[harmonic transition-state theory on r²SCAN+rVV10//rev-vdW-DF2] elementary step CHCCHCCHC* + * → CHCCHCCH* + C* on Rh(100) (remark: the same calculation in rev-vdW-DF2 missed its lab check on barriers; the barrier may be too low, as DFT didn't follow the whole path): log10 of the rate constant of the forward reaction in s⁻¹ at 200 °C = 3.4, log10 of the rate constant of the forward reaction in s⁻¹ at 300 °C = 5.1, log10 of the rate constant of the forward reaction in s⁻¹ at 400 °C = 6.3, common logarithm of the rate constant of the back reaction in s⁻¹ per site, at 300 °C and unit coverages = 1.3
[harmonic transition-state theory on RPBE//rev-vdW-DF2] dissociation of adsorbed Ru(acac)2(CO)₂ into Ru(acac)(CO)₂* and acac* on ruthenium(10-15) bearing a CH₃ precoverage of 4.1 nm⁻², 1.69 nm² cell, acac: acetylacetonate (remark: DFT didn't follow the whole path; may be too fast, as any rise to the separated fragments isn't counted; the reactant is unbound in this method, so this means little): log10 of the rate constant of the forward reaction in s⁻¹ at 200 °C = -1.0, log10 of the rate constant of the forward reaction in s⁻¹ at 300 °C = 1.3, log10 of the rate constant of the forward reaction in s⁻¹ at 400 °C = 2.9
[harmonic transition-state theory on rev-vdW-DF2] reaction Ni(iPr-amd)2* + H* → Ni(iPr-amd)* + HiPr-amd* on Al-terminated NiAl(100), HiPr-amd: N,N'-diisopropylacetamidine, iPr-amd: N,N'-diisopropylacetamidinate (remark: this method missed its lab check on barriers; an adsorbed state has a lower form, perhaps behind a barrier; the path may rise further; a lower minimum lies just before the saddle; only an estimate, as no saddle converged): log10(kf/s⁻¹) at 200 °C, per site at unit coverages = 13.0, log10(kf/s⁻¹) at 300 °C, per site at unit coverages = 13.1, log10(kf/s⁻¹) at 400 °C, per site at unit coverages = 13.1
[harmonic transition-state theory on r²SCAN+rVV10//rev-vdW-DF2] the reaction Ir(Me-amd)(CO)2* + O* → Ir(CO)2* + CH3NC(CH3)(O)NCH3* on Ir(111) precovered with 7.4 O per nm², 1.61 nm² cell, Me-amd: N,N'-dimethylacetamidinate (remark: the same calculation in rev-vdW-DF2 missed its lab check on clean surfaces' barriers; the barrier may be too high, as the path starts above the reactants' lowest state; a lower path may have been missed; only an estimate, as no saddle converged; may be too fast, as any rise to the separated fragments isn't counted): log10(kf/s⁻¹) at 200 °C, per site at unit coverages = -8.9, log10(kf/s⁻¹) at 300 °C, per site at unit coverages = -4.6, log10(kf/s⁻¹) at 400 °C, per site at unit coverages = -1.5
[harmonic transition-state theory on rev-vdW-DF2] the reaction Ru(acac)(CO)2* → Ru(CO)2* + acac* on Al/Ru-terminated RuAl(110), acac: acetylacetonate (remark: this method missed its lab check on barriers; DFT didn't follow the whole path): log10 of the rate constant of the forward reaction in s⁻¹ at 200 °C = 2.9, log10 of the rate constant of the forward reaction in s⁻¹ at 300 °C = 4.5, log10 of the rate constant of the forward reaction in s⁻¹ at 400 °C = 5.7, common logarithm of the rate constant of the back reaction in s⁻¹ per site, at 300 °C and unit coverages = 3.2
[harmonic transition-state theory on r²SCAN+rVV10//rev-vdW-DF2] formation of 2 NH₂* from N₂H₄* on Mo(110) at a precoverage of 2.7 N(CH₃)₂ nm⁻², 1.12 nm² of surface per periodic cell (remark: the same calculation in rev-vdW-DF2 missed its lab check on clean surfaces' barriers): log10 of the rate constant of the forward reaction in s⁻¹ at 200 °C = 11.2, log10 of the rate constant of the forward reaction in s⁻¹ at 300 °C = 11.6, log10 of the rate constant of the forward reaction in s⁻¹ at 400 °C = 11.8, common logarithm of the rate constant of the back reaction in s⁻¹ per site, at 300 °C and unit coverages = -16.7
[harmonic transition-state theory on rev-vdW-DF2] reaction Ni(iPr-dad)2* → Ni(CH3CH(CH3)NCHCHNC(CH3)CH3)(iPr-dad)* + H* on Ni/Si-terminated NiSi(111) precovered with 1.3 N(CH3)2 per nm², 1.54 nm² cell, iPr-dad: 1,4-diisopropyl-1,4-diazabutadiene (remark: this method missed its lab check on clean surfaces' barriers; may be too fast, as any rise to the separated fragments isn't counted): log10 of the rate constant of the forward reaction in s⁻¹ at 200 °C = 5.3, log10 of the rate constant of the forward reaction in s⁻¹ at 300 °C = 6.6, log10 of the rate constant of the forward reaction in s⁻¹ at 400 °C = 7.6